First-principles data

Within DFT (PBEsol), ordered NiGe₀.₅Si₀.₅ (Pmn2₁, No. 31) (+1% equibiaxial strain in (010)) is found to have a maximum first-shell bond length around nickel of 2.810 angstrom and a (010) out-of-plane strain of -0.822 %.
CoNi₃Si₈ (Pmmm, No. 47) (-0.75% equibiaxial strain in (001)) was studied in r2SCAN meta-GGA, where its maximum first-shell bond length around nickel equals 2.334 angstrom and its (001) out-of-plane strain equals 0.497 %.
Within DFT (PBEsol), RuNiSi₂ (P2₁, No. 4) (+1% equibiaxial strain in (001)) is found to have a maximum first-shell bond length around nickel of 2.908 angstrom and a (001) out-of-plane strain of -0.885 %.
Within DFT (PBEsol), HfNbNi₂ (P4/mmm, No. 123) (remark: doubtful) is found to have a maximum first-shell bond length around nickel of 3.223 angstrom.
CoNi₄Si₁₀ (C2/m, No. 12) (+1% equibiaxial strain in (001)) was studied in DFT (PBEsol), where its maximum first-shell bond length around nickel equals 2.360 angstrom and its (001) out-of-plane strain equals -1.011 %.
CoPdNi₂ (Pmm2, No. 25) (-1.2% equibiaxial strain in (010)) was studied in DFT (PBEsol), where its maximum first-shell bond length around nickel equals 2.607 angstrom and its (010) out-of-plane strain equals 0.956 %.
NiAl₂ (Immm, No. 71) was studied in DFT (PBE), where its maximum first-shell bond length around nickel equals 2.732 angstrom.
Within DFT (PBEsol), PtNiS₂ (Pmmm, No. 47) (+3% equibiaxial strain in (001)) is found to have a maximum first-shell bond length around nickel of 2.181 angstrom and a (001) out-of-plane strain of -2.372 %.
WNiSi (Amm2) was studied in DFT (PBEsol), where its maximum first-shell bond length around nickel equals 2.765 angstrom.
Within DFT (PBEsol), Ni₃Ag₃Sn₂ (Amm2, No. 38) (-1% equibiaxial strain in (001)) is found to have a maximum first-shell bond length around nickel of 3.122 angstrom and a (001) out-of-plane strain of 1.588 %.
Within DFT (PBEsol), ordered PtNiSi₀.₅Ge₁.₅ (Pm, No. 6) (+1% equibiaxial strain in (001)) is found to have a maximum first-shell bond length around nickel of 2.942 angstrom and a (001) out-of-plane strain of -1.173 %.
MnP-type NiSi (uniaxial strain ∥ [010]: -1%) was studied in DFT (PBEsol), where its maximum first-shell bond length around nickel equals 2.673 angstrom and its average lateral strain equals 0.425 %.
Zr₂CoNiSi₄ (Pm, No. 6) (+0.75% equibiaxial strain in (001)) was studied in DFT (PBEsol), where its maximum first-shell bond length around nickel equals 2.635 angstrom and its (001) out-of-plane strain equals -0.584 %.
Within DFT (PBE), PdNi₃Si₄ (Pm, No. 6) (uniaxial strain ∥ [100]: +0.5%) is found to have a maximum first-shell bond length around nickel of 2.784 angstrom and an average lateral strain of -0.155 %.
Zr₂PtNiSi₄ (Pm, No. 6) (-2% equibiaxial strain in (001)) was studied in DFT (PBE), where its maximum first-shell bond length around nickel equals 2.647 angstrom and its (001) out-of-plane strain equals 2.376 %.
E-phase TiNiSi (-1.5% equibiaxial strain in (100)) was studied in DFT (PBE), where its maximum first-shell bond length around nickel equals 2.908 angstrom and its (100) out-of-plane strain equals 1.175 %.
Within DFT (PBE), PtNiSi₂ (Pmn2₁, No. 31) (uniaxial strain ∥ [010]: +1.5%) is found to have a maximum first-shell bond length around nickel of 2.854 angstrom and an average lateral strain of -0.537 %.
Co2Si-type Ni₂Ge was studied in DFT (PBE), where its maximum first-shell bond length around nickel equals 2.818 angstrom.
Within DFT (PBE), Co₂Pt₂PdNi (C2/m, No. 12) (at a pressure of 6 GPa) is found to have a maximum first-shell bond length around nickel of 2.690 angstrom and a ΔV/V of -2.702 %.
Pt2Ni6GeSi7 (Pm) (at 15 GPa) was studied in DFT (PBE), where its maximum first-shell bond length around nickel equals 2.778 angstrom and its ΔV/V equals -7.379 %.
CoNiSi₂ (P2₁, No. 4) (uniaxial strain ∥ [100]: -3%) was studied in DFT (PBEsol), where its maximum first-shell bond length around nickel equals 2.749 angstrom and its average lateral strain equals 1.002 %.
PdRuNi2Ge2Si2 (Pm) (at 20 GPa) was studied in DFT (PBE), where its maximum first-shell bond length around nickel equals 2.414 angstrom and its ΔV/V equals -9.593 %.
Within DFT (PBE), FeNiB2 (Pmc21) (-0.75% uniaxial strain along [100]) is found to have a maximum first-shell bond length around nickel of 2.169 angstrom and an average lateral strain of 0.261 %.
Mn₂FeNi (P2/m, No. 10) (+0.8% equibiaxial strain in (001)) was studied in DFT (PBE) (remark: doubtful), where its maximum first-shell bond length around nickel equals 2.545 angstrom and its (001) out-of-plane strain equals -0.229 %.
Within r2SCAN meta-GGA, RuNiGe₂ (Pmn2₁, No. 31) (at a pressure of 5 GPa) is found to have a maximum first-shell bond length around nickel of 2.558 angstrom and a ΔV/V of -2.633 %.
Ti₂CoNi₃Si₆ (Amm2, No. 38) (uniaxial strain ∥ [001]: +1%) was studied in DFT (PBEsol), where its maximum first-shell bond length around nickel equals 2.461 angstrom and its average lateral strain equals -0.388 %.
Within DFT (PBEsol), Fe4Ni (Fmmm) (+2% biaxial strain in the (001) plane) is found to have a maximum first-shell bond length around nickel of 2.461 angstrom and a (001) out-of-plane strain of -1.627 %.
HfTi₂Ni₃Sn₃ (Imm2, No. 44) (uniaxial strain ∥ [001]: +0.8%) was studied in DFT (PBE), where its maximum first-shell bond length around nickel equals 2.663 angstrom and its average lateral strain equals -0.197 %.
Within r2SCAN meta-GGA, Pd5NiGe3 (Amm2) (-1.6% biaxial strain in the (001) plane) is found to have a maximum first-shell bond length around nickel of 2.391 angstrom and a (001) out-of-plane strain of 2.100 %.
Within DFT (PBEsol), FeCoNi₂ (Pmm2, No. 25) (+1.2% equibiaxial strain in (100)) is found to have a maximum first-shell bond length around nickel of 2.522 angstrom and a (100) out-of-plane strain of -1.435 %.
Within DFT (PBEsol), FeCoPtNi (Pmmm, No. 47) (uniaxial strain ∥ [010]: -0.75%) is found to have a maximum first-shell bond length around nickel of 2.583 angstrom and an average lateral strain of 0.285 %.
Within DFT-LDA, CoPt7Ni6 (C2/m) (+0.5% uniaxial strain along [001]) is found to have a maximum first-shell bond length around nickel of 2.681 angstrom and an average lateral strain of -0.183 %.